Calculations on the aqueous cleavage of the Si-O bond of Si(OSiH3)3-OH (a cluster model of SiO2) by NH2O⁻ (3 further explicit waters, etchant at 1 mol/L, associative path) with r²SCAN-D4/SMD//B3LYP-D4 (remark: this method missed its lab check; the change with temperature is unreliable) yield a log10 of the Eyring rate constant per bond (s⁻¹) at 80 °C and 1 M etchant of -0.3.